Calculated properties

Experimentally, undoped MgSiN2 (Pna21) has a band gap of 5.6 eV (X-ray emission and absorption).
Q: What does r²SCAN+D4 give for a selenium substitutional on nitrogen (site 2 of 2) in orthorhombic magnesium silicon nitride (No. 33) (Se doping level: 12.5%)?
A: The calculated widest gap in the density of states around E$_F$ is 1.931 eV and the calculated electronic gap between occupied and empty levels is 0.696 eV.

Task: estimate the r²SCAN+D3(BJ) result for a freestanding sheet of Hf2 S10 Sn2 Zr1 (No. 8) (2-layer).
Answer: calculated minimum direct energy gap 1.502 eV

Q: What does PET-MAD-S 1.6 (machine-learned potential) give for Ag2 Mg1 Sr1 Zn1 (No. 5)?
A: The volume per atom is 23 Å3/atom.

Q: What does PET-OMat-S (machine-learned potential) give for KN$_3$ (potassium azide) (No. 166)?
A: The lowest zone-center optical phonon frequency (negative if imaginary) is 123.3 1/cm.

Task: estimate the r²SCAN+SOC result for Pd1 Y3 Zn2 (No. 123).
Answer: density of electronic states g(E) within roughly 0.2 eV on either side of the Fermi level 0.627 states/eV per atom

Q: What does GGA-PBEsol give for B6 Ta1 W2 (No. 166)?
A: The polycrystalline longitudinal sound velocity is 6.406 km s⁻¹, the isotropic aggregate V$_S$ is 3.437 km s⁻¹ and the Debye temperature from elastic constants is 552.4 K.

Q: What does r²SCAN give for a neutral vacancy on the copper sublattice in Ca1 Cu2 Sr2 (No. 127) (30-atom supercell, referenced to the pure elements)?
A: The E$_{form}$ is 0.3 eV.

Q: What does optB88-vdW give for the (001) η-AuSn$_4$ surface (No. 68) (slab thickness = 13.0 Å)?
A: The WF is 4.3 eV.

Task: estimate the N12 result for N9 W8 Zn1 (No. 160) (well-separated dopants) (remark: doubtful: the average over energy may be far from the value at the Fermi level itself, and can even change the other way).
Answer: density of electronic states g(E) within roughly 0.4 eV on either side of the Fermi level 0.447 states/eV per atom

Q: What does PET-MAD-S 1.6 (machine-learned potential) give for neutral nitrogen in an interstitial position in Nb1 Ru6 Ti5 (No. 71) (24-atom supercell, referenced to the pure elements)?
A: The E$_{form}$ is -1.0 eV.

Q: What does HSE give for the (11$\bar{2}$0) ordered AlP$_{0.4}$Sb$_{0.6}$ surface (No. 160) (slab thickness = 6.2 Å)?
A: The calculated band gap is 0.7 eV.

Task: estimate the TM result for the (100) H4 K2 Pt1 surface (No. 136) (slab thickness = 5.6 Å) (remark: doubtful: it includes the strain energy of another functional's geometry).
Answer: specific surface energy 0.3 J/m²

Q: What does GGA-PBEsol give for a germanium substitutional on phosphorus (site 2 of 3) in ordered AlP$_{0.6}$As$_{0.2}$Sb$_{0.2}$ (No. 160) (substituted fraction x = 1/12) (remark: doubtful: the moment doesn't fit the electron count, so bands are partly filled on this k-mesh)?
A: The total magnetic moment per cell is 0.555 Bohr magnetons and the max. atomic spin moment m$_s$ is 0.044 Bohr magnetons.

Q: What does GGA-PBEsol give for Ni2 P1 Pd1 (No. 63)?
A: The volume per atom is 12 Å3/atom.

Task: estimate the GGA-PBEsol result for the (11-20) surface of In3Ga2P4Sb (R3m) (6.2 Å film).
Answer: calculated minimum direct energy gap 0.406 eV

Q: What does GGA-PBEsol give for Co4 Fe1 Pd3 (No. 6)?
A: The density of electronic states g(E) within roughly 0.4 eV on either side of the Fermi level is 1.042 states/eV per atom, the spin polarization near E$_F$ is -67.35 % and the max. atomic spin moment m$_s$ is 2.832 Bohr magnetons.

Task: estimate the HSE result for Ag1 Cr1 Se3 Sn1 (No. 63).
Answer: max. atomic spin moment m$_s$ 3.070 Bohr magnetons

Task: estimate the HSE12s+SOC result for the (110) Ag1 Ir1 Sc2 surface (No. 225) (slab thickness = 6.9 Å).
Answer: calculated band gap 0.0 eV

Task: estimate the HSE result for Ta3Nb5 (Im-3m).
Answer: density of electronic states g(E) within roughly 0.4 eV on either side of the Fermi level 1.149 states/eV per atom and maximum zone-centre vibrational frequency of the computational cell 208.1 1/cm

Q: What does r²SCAN+D3(BJ)-ATM give for a neutral In vacancy (site 7 of 7) in In7AlAs5Sb3 (Pm) (32-atom cell, from the pure elements) (remark: doubtful: it includes the strain energy of another functional's geometry)?
A: The E$_{form}$ is 3.0 eV.

Task: estimate the MACE-MPA-0 (machine-learned potential) result for a neutral lanthanum self-interstitial in As1 La2 Se1 (No. 166) (28-atom supercell, referenced to the pure elements).
Answer: E$_{form}$ 4.1 eV

Task: estimate the r²SCAN result for a neutral vacancy on the indium sublattice in C2 Ge1 In1 Ti4 (No. 187) (supercell size: 32 atoms).
Answer: average outward displacement of the defect's nearest neighbors 0.003 angstrom and max. displacement of host atoms 0.021 angstrom

Task: estimate the rev-vdW-DF2 result for the (010) Hf2 Mo3 Si4 surface (No. 14) (slab thickness = 6.7 Å).
Answer: WF 4.1 eV

Q: What does r²SCAN+D3(BJ) give for a boron substitutional on germanium in orthorhombic copper germanate (substituted fraction x = 1/8) (remark: not the ground state)?
A: The substitution energy is -0.4 eV.